DFT results

DFT (r2SCAN) gives HoRuB<sub>2</sub> (space group Pnma, No. 62) a Ho 5d contribution to N(E<sub>F</sub>) in states per eV per Ho atom of 0.41, a Ru 4d contribution to N(E<sub>F</sub>) in states per eV per Ru atom of 1.27 and a B 2p contribution to N(E<sub>F</sub>) in states per eV per B atom of 0.31.